compound  symmetry  method  remark  result
Co1 Na1 Nb1 S3  #11  DFT-HSE06  -  theoretical band gap 0.95 eV
Cr1 O3 Zn1  #15  r2SCAN+U shifted to the HSE06 gap  -  theoretical onset above band gap 0.08 eV; onset of direct absorption at 10 per μm 2.07 eV; direct absorption at 589 nm 18 per μm; efficiency of an ideal solar cell 0.5 μm thick by direct absorption 24.8 %
Mg1 Ta1 Ti2  #123  DFT-r2SCAN  -  states at the Fermi level per eV per atom of its element (Ti 3d) 1.18; states at the Fermi level per eV per atom of its element (Ta 5d) 0.81
Cl2 I4 Rb2 Tc1  #12  r2SCAN+rVV10 shifted to the HSE06 gap  -  refractive index at 589 nm (nearly perpendicular to the bc plane) 2.17; refractive index at 589 nm (at 9° from c) 2.67; refractive index at 589 nm (along b) 2.89
C12H12CdO6  #15  r2SCAN+rVV10  -  electrons per atom (filled shells, Cd 4d) 10; band centre from the valence band top (filled shells, Cd 4d) -6.52 eV; electrons per atom (filled shells, H 1s) 0.6; band centre from the valence band top (filled shells, H 1s) -6.12 eV; electrons per atom (filled shells, C 2p) 2.7; band centre from the valence band top (filled shells, C 2p) -4.81 eV
Ca3Hg2In  P4/mmm  DFT-r2SCAN  -  permittivity at 633 nm (ε1) -9.5; permittivity at 633 nm (ε2) 8.7
As2 Ca2 Hg1  #36  DFT-HSE06  -  theoretical least direct gap 0.93 eV; theoretical band gap with spin-orbit coupling 0.88 eV; theoretical least direct gap with spin-orbit coupling 0.88 eV
Eu2SbH  P4/nmm  DFT-r2SCAN  -  nearest neighbours (Eu–H) 2.39 Å; nearest neighbours (Sb–H) 3.25 Å
Au7 Cr1  #225  DFT-r2SCAN  metallic, and in good metals electrons carry most of the heat  bulk over shear modulus 5.67; longitudinal sound speed 3.25 km/s; transverse sound speed 1.23 km/s; mean sound speed 1.39 km/s; Debye temperature 160 K; minimum lattice thermal conductivity 0.47 W/(m K)
Ag2NiMnO4  P2/m  r2SCAN+U  -  electrons per atom (filled shells, Ag 4d) 9.7; band centre from the valence band top (filled shells, Ag 4d) -3.83 eV; electrons per atom (filled shells, Ni 3d) 8.2; band centre from the valence band top (filled shells, Ni 3d) -2.92 eV; electrons per atom (filled shells, Mn 3d) 4.8; band centre from the valence band top (filled shells, Mn 3d) -4.94 eV
Ag2 Ca1 F8 Zn1  #2  DFT-r2SCAN  -  Curie Weiss temperature -40 K
Ag1 Mg4  #139  DFT-r2SCAN  -  reflectance (450 nm) 89 %; reflectance (550 nm) 87 %; reflectance (633 nm) 86 %; reflectance (650 nm) 85 %